## R-3m LiCoO2(0001) on Cmc21 Si2N2O(100)
r2SCAN+rVV10 results
ideal work of separation: 0.95 J m-2
interface dipole: -2.29 eV

## cubic La₂Hf₂O₇ (110)/rhombohedral BiAlO₃ (112̄0)
r2SCAN+rVV10 results
ideal work of separation: 1.00 J m-2
interface dipole: 0.59 eV

## I41md NbAs(001) on Pnnm FeP2(101)
r2SCAN+rVV10 results
remark: this method failed a lab check: work of separation
ideal work of separation: 2.70 J m-2

## cubic Pt (111)/SiO₂ (101) (I4̄2d)
r2SCAN+rVV10 results
remark: this method failed a lab check: work of separation
ideal work of separation: 0.76 J m-2